Compound, Symmetry, System, Theory, Result
Mg3Cd4SeTe6, Cm, -1% biaxial strain in the (001) plane, PBEsol, longest distance from Cd to its first shell of neighbours 2.799 Å; strain normal to the (001) plane 1.205 %
CaCdZn, Ima2, -3% biaxial strain in the (001) plane, PBE, longest distance from Cd to its first shell of neighbours 3.497 Å; strain normal to the (001) plane 2.223 %
monoclinic MgCdZn2S4, No. 6, +3% isotropic strain within the (001) plane, PBE, longest distance from Cd to its first shell of neighbours 2.576 Å; strain normal to the (001) plane -2.222 %
monoclinic ZnCdSSe, No. 6, uniaxial [010] strain of +2%, r²SCAN, longest distance from Cd to its first shell of neighbours 2.639 Å; mean transverse strain -0.645 %
CaCdAsI, Pmm2, +3% uniaxial strain along [001], PBEsol, longest distance from Cd to its first shell of neighbours 2.538 Å; mean transverse strain -1.188 %
monoclinic Cd3ZnS4, No. 8, uniaxial [100] strain of +2.4%, r²SCAN, longest distance from Cd to its first shell of neighbours 2.581 Å; mean transverse strain -0.855 %
monoclinic Cd2ZnCl6, No. 12, +0.8% isotropic strain within the (010) plane, PBE+D3(BJ), longest distance from Cd to its first shell of neighbours 2.677 Å; strain normal to the (010) plane -0.546 %
CdMnSe2, Cm, +1.5% uniaxial strain along [001], PBEsol, longest distance from Cd to its first shell of neighbours 2.644 Å; mean transverse strain -0.553 %